First-principles data

At the DFT-PBE level, RbLuS2 (R-3m) (at the lattice parameters of CsLuS2) shows a static dielectric constant of 14.5.
According to DFT-PBEsol, orthorhombic ZnSiN2 (Pna2_1) (-1.5% [100] uniaxial strain) has a static dielectric constant of 9.6.
At the DFT-PBEsol level, hexagonal La2O2S (ε_biax = +2.4% in the (10-10) plane) shows a static dielectric constant of 17.7.
According to DFT-PBEsol, BP (P63mc) (on the lattice of BAs) has a static dielectric constant of 9.4. Experimentally, unstrained BP (cubic, F-43m) has a static permittivity of 11 (298 K).
According to DFT-PBEsol, anatase TiO2 has a static dielectric constant of 48.6. Measurements on it find a static permittivity of 31 (anatase).
According to DFT-PBEsol, Al3PAs2 (P3m1) has a static dielectric constant of 11.2.
According to DFT-PBEsol, CeO2 (I4_1/amd) has a static dielectric constant of 21.5. When CeO2 (Fm-3m) is measured, the static permittivity is 21.
According to DFT-PBE, SnGeO4 (Cmmm) (remark: doubtful) has a static dielectric constant of 14.6.
At the DFT-PBE level, InScO3 (P63/mmc) shows a static dielectric constant of 16.8.
At the DFT (LDA) level, GeSiO4 (Cmmm) shows a static dielectric constant of 11.8.
At the DFT-PBEsol level, ScLuO3 (P21/m) shows a static dielectric constant of 19.3.
At the DFT-PBE level, rock salt NaF (ε_biax = -1% in the (111) plane) shows a static dielectric constant of 5.2. Measurements on unstrained NaF (Fm-3m) find a static permittivity of 4.96 (bulk).
According to DFT (r2SCAN), delta-HAlO2 (Pmn2_1) has a static dielectric constant of 9.3.
At the DFT (r2SCAN) level, GeC (P3m1) ((0001) in-plane biaxial strain of -4.5%, no out-of-plane cell relaxation) shows a static dielectric constant of 9.9.
At the DFT (r2SCAN) level, WN2 (P-6m2) (+1% [1-100] uniaxial strain) shows a static dielectric constant of 13.3.
According to DFT-PBEsol, GaAl2PAs2 (P3m1) has a static dielectric constant of 12.3.